DFT results

- Ti5Mo5Ge3Si3 (Cm), Mn substituting for Ti (next to 2 Ge, 2 Mo, 3 Si and 4 Ti), 1 in 10: DFT (r2SCAN) electronic density of states near the Fermi level (within about 0.4 eV) 0.526 states/eV per atom, spin polarization around the Fermi energy 4.00 %, total spin magnetic moment of the cell 3.602 μ_B, largest local magnetic moment (spin contribution) 3.555 μ_B
- Zn5Hg2CdS8 (P3m1, trigonal), antimony on the sulfur site (Sb_S) (site 5 of 8), 1 in 24: DFT (r2SCAN) substitutional energy 3.11 eV
- HfCu2In, (110) film, about 9 Å thick, with Ni for the outermost Cu: HISS work function Φ 4.15 eV
- La2AcO4Br (P4/mmm, tetragonal): DFT (PBEsol) atomic volume 20.1 Å³ per atom
- Sc2Pt5Zn (Pbam), (100) surface, 5.6 Å film: HSEsol computed band-gap energy 0.00 eV
- Ti2Hf3Ge3 (P63/mcm, hexagonal), silicon on the germanium site (Si_Ge), 1 in 12: DFT (r2SCAN) a 7.798 Å, lattice constant c 5.328 Å, mean distance between the dopant and its 11 nearest neighbours 2.813 Å, relative change in mean atomic volume -0.302 %
- Ga2ZnCuLa (I-4m2, tetragonal), lithium on the copper site (Li_Cu), 1 in 5: hybrid DFT (HSE06) electronic density of states near the Fermi level (within about 0.4 eV) 0.332 states/eV per atom
- Ru6V5Mg, (001) surface slab, about 13 Å thick ({110} on the underlying cubic axes): vdW-DF3-opt1 electronic density of states near the Fermi level (within about 0.2 eV) 0.922 states/eV per atom
- Cs4Cl3Br (Pm-3m): DFT (r2SCAN) a 7.093 Å
- GeCu2O4 (C2/c, monoclinic), iron on the copper site (Fe_Cu), 1 in 8: r2SCAN+rVV10 (remark: doubtful: the moment doesn't fit the electron count, so bands are partly filled on this k-mesh) total spin magnetic moment of the cell 3.511 μ_B, largest local magnetic moment (spin contribution) 3.744 μ_B
- GeSi5 (C222, orthorhombic), neutral vacancy on the silicon sublattice (V_Si) (site 1 of 7), 48-atom cell, Si-rich: DFT (PBEsol) (remark: doubtful: it relaxed to a cell whose proportions differ from the given one's by over 8%) defect formation energy 3.36 eV
- Sn3Cu8Ag (C2, monoclinic), neutral vacancy on the copper sublattice (V_Cu) (site 3 of 5), 48-atom cell: vdW-DF-C09 electronic density of states near the Fermi level (within about 0.4 eV) 0.273 states/eV per atom